RbCuTe2(112) (P4/nmm, tetragonal)
functional: r²SCAN+rVV10
workfunction: 4.23 eV

fresnoite-type K2V3O8(201)
functional: r2SCAN
remark: may be polar
surface energy σ: 0.53 J/m^2

Sc3PN (Pnma, orthorhombic)
functional: r2SCAN
heat of formation: -1.51 eV per atom

YZrSn (P4/nmm)
functional: PBEsol
compression modulus: 80 GPa

YSb3Te6 (R3m, rhombohedral)
functional: r2SCAN
heat of formation: -0.50 eV per atom

NbAs(10-11) (P-6m2, hexagonal)
functional: r2SCAN
surface energy σ: 1.92 J/m^2

Tm6NiTe2 (P-62m, hexagonal)
functional: r2SCAN
volumetric mass density: 9.76 g cm⁻³
signed distance to the hull of all other phases (positive above): 31 meV per atom
D(EF): 0.85 per eV per atom

Ti6Ir7Ga16 (Fm-3m)
functional: r2SCAN
volumetric mass density: 10.24 g cm⁻³
signed distance to the hull of all other phases (positive above): 74 meV per atom
atomisation energy per atom: 4.81 eV per atom
D(EF): 0.41 per eV per atom